[r2SCAN] Co2NiPdN (P4/mmm) (remark: metallic, and in good metals electrons carry most of the heat): bulk over shear modulus = 2.54, longitudinal sound speed = 6.00 km/s, transverse sound speed = 3.05 km/s, mean sound speed = 3.42 km/s, Debye temperature = 460 K, minimum lattice thermal conductivity = 1.4 W/(m K)
[r2SCAN] In4Pd2Er5 (Pbam, no. 55) (remark: metallic, and in good metals electrons carry most of the heat): bulk over shear modulus = 1.92, longitudinal sound speed = 3.65 km/s, transverse sound speed = 2.02 km/s, mean sound speed = 2.25 km/s, Debye temperature = 234 K, minimum lattice thermal conductivity = 0.52 W/(m K)
[r2SCAN] CuMg5 (P4/mmm, no. 123) (remark: metallic, and in good metals electrons carry most of the heat): bulk over shear modulus = 1.91, longitudinal sound speed = 5.53 km/s, transverse sound speed = 3.07 km/s, mean sound speed = 3.42 km/s, Debye temperature = 375 K, minimum lattice thermal conductivity = 0.88 W/(m K)
[r²SCAN+U+rVV10] CrCsCl3 (C2/c, no. 15): bulk over shear modulus = 2.07, longitudinal sound speed = 3.00 km/s, transverse sound speed = 1.63 km/s, mean sound speed = 1.82 km/s, Debye temperature = 179 K, minimum lattice thermal conductivity = 0.38 W/(m K)
[r2SCAN] Sn3CaSr6N2 (Cmmm, no. 65) (remark: metallic, and in good metals electrons carry most of the heat): bulk over shear modulus = 1.33, longitudinal sound speed = 4.25 km/s, transverse sound speed = 2.60 km/s, mean sound speed = 2.87 km/s, Debye temperature = 280 K, minimum lattice thermal conductivity = 0.56 W/(m K)
[r2SCAN] Co3MnSi4 (R3, no. 146) (remark: metallic, and in good metals electrons carry most of the heat): bulk over shear modulus = 1.63, longitudinal sound speed = 7.93 km/s, transverse sound speed = 4.60 km/s, mean sound speed = 5.11 km/s, Debye temperature = 688 K, minimum lattice thermal conductivity = 2.0 W/(m K)
[r²SCAN+rVV10] Rb2Ca3Br8 (C2/m): bulk over shear modulus = 3.72, longitudinal sound speed = 2.60 km/s, transverse sound speed = 1.16 km/s, mean sound speed = 1.31 km/s, Debye temperature = 116 K, minimum lattice thermal conductivity = 0.24 W/(m K)
[r2SCAN] AuLa2N (Cmcm, no. 63) (remark: metallic, and in good metals electrons carry most of the heat): bulk over shear modulus = 2.71, longitudinal sound speed = 3.75 km/s, transverse sound speed = 1.87 km/s, mean sound speed = 2.09 km/s, Debye temperature = 221 K, minimum lattice thermal conductivity = 0.52 W/(m K)